Calculated properties

| formula | symmetry | system | method | remark | surface energy γ [J/m2] |
|---|---|---|---|---|---|
| CaCu₆In₆ | Immm | (103) facet | r²SCAN | - | 0.95 |
| RbAlTi3O8 | Cm | (20-1) surface | r²SCAN | may be polar | 1.31 |